First-principles data

Compound; System; Functional; Remark; Result
adlayer of acac on Al/Cu-terminated θ-CuAl2(101); 1.88 nm² cell, acac: acetylacetonate; rev-vdW-DF2; "not checked against measurements; the surface itself rearranges; at best metastable in rev-vdW-DF2"; integral formation energy per adsorbate at 3.7 nm⁻² coverage, vs. CH₄(g), H₂O(g) and H₂(g) 3.87 eV
a C dangling bond (backed by three Si) with added S near the interface of SiO2 on the polar faces of 4H-SiC; 1.0 Å into the 4H-SiC from interface 2, the C face, (000-1), of 4H-SiC against SiO2; hybrid DFT (HSE06); one site in one model; "M_tot (spin) for charge state +1 2 Bohr magnetons; closest-neighbor bond length of the S atom, to C, charge state +1 1.671 Å; IAO charge of the S atom, charge state +1 0.46 e; largest atomic Hirshfeld spin population, on S, charge state +1 1.02 Bohr magnetons"